Simulation summary

Q: What does GGA-PBEsol give for the lithium tantalum oxide Li7TaO6 [R3] (uniaxial strain ∥ [1-100]: -0.75%) (remark: doubtful)?
A: The electron effective mass m* is 2.40 m_0.

Q: What does r²SCAN give for manganese(IV) oxide [P4_2nm] (uniaxial strain ∥ [110]: +0.5%)?
A: The electron effective mass m* is 1.31 m_0.

Task: estimate the GGA-PBE result for BST 50/50 [P4/mmm].
Answer: electron effective mass m* 0.60 m_0

Task: estimate the PBE+D3(BJ) result for calcium bromide chloride [P2/m] (-2.4% (001) biaxial strain).
Answer: electron effective mass m* 0.79 m_0

Task: estimate the r²SCAN result for Zr2Si3O10 [C2].
Answer: electron effective mass m* 0.94 m_0

Q: What does GGA-PBEsol give for LaAlSc2O6 [P3m1]?
A: The electron effective mass m* is 1.88 m_0.

Q: What does GGA-PBEsol give for ordered Cd0.25Zn0.75S [Amm2]?
A: The electron effective mass m* is 0.15 m_0.

Q: What does GGA-PBE give for Mg3Zn2S5 [Immm] (-3% uniaxial strain along [010], other dimensions held)?
A: The electron effective mass m* is 0.29 m_0.

Q: What does PBEsol+U give for the barium lead titanium oxide BaPbTi2O6 [Amm2]?
A: The electron effective mass m* is 0.80 m_0.

Q: What does DFT-LDA give for ordered NiCl1.5Br0.5 [C2/m] (+2% (001) biaxial strain) (remark: doubtful)?
A: The electron effective mass m* is 1.15 m_0.

Q: What does GGA-PBE give for Lu4HfO4Se4 [C2/m]?
A: The electron effective mass m* is 0.33 m_0.

Q: What does r²SCAN give for YScAl2O6 [P-3m1]?
A: The electron effective mass m* is 0.43 m_0.

Q: What does GGA-PBEsol give for WMoS6 [P21]?
A: The electron effective mass m* is 0.74 m_0.

Q: What does GGA-PBE give for the barium calcium zirconium oxide BaCaZr2O6 [P4/mmm] (at the lattice parameters of SrCaZr2O6)?
A: The electron effective mass m* is 0.49 m_0.

Task: estimate the GGA-PBEsol result for the strontium hafnium tin oxide Sr3HfSn2O9 [Cmmm].
Answer: electron effective mass m* 0.30 m_0

Q: What does r²SCAN give for the titanium nickel gallium phosphide Ti2Ni2GaP [R3m]?
A: The electron effective mass m* is 1.01 m_0.

Q: What does GGA-PBE give for lead zirconium oxide [I4/m] (at the lattice parameters of PbTiO3)?
A: The electron effective mass m* is 0.34 m_0.

Q: What does GGA-PBE give for pyrochlore bismuth pyrostannate [Fd-3m]?
A: The electron effective mass m* is 0.39 m_0.

Task: estimate the r2SCAN+D4 result for In3GaSe3S [P3m1].
Answer: electron effective mass m* 0.12 m_0

Q: What does r²SCAN give for a two-dimensional structure of ordered MoS0.5Se1.5?
A: The electron effective mass m* is 0.50 m_0.

Task: estimate the GGA-PBE result for CsPbClBr2 [P4/mmm] (-4.5% uniaxial strain along [100], other dimensions held).
Answer: electron effective mass m* 0.22 m_0

Q: What does GGA-PBE give for Zn4SiGe3N8 [P1] (+1.2% uniaxial strain along [010])?
A: The electron effective mass m* is 0.21 m_0.

Task: estimate the GLLB-SC result for beta-quartz silicon dioxide (+1.6% (10-10) biaxial strain, out-of-plane dimension fixed).
Answer: electron effective mass m* 0.55 m_0
When SiO2 (amorphous) is measured, the electron mass is 0.5 m_e (film, tunnelling effective mass, thermally grown thin oxide, Fowler-Nordheim tunnelling).

Q: What does r2SCAN+rVV10 give for Sc3YB2N6 [Cm]?
A: The electron effective mass m* is 1.29 m_0.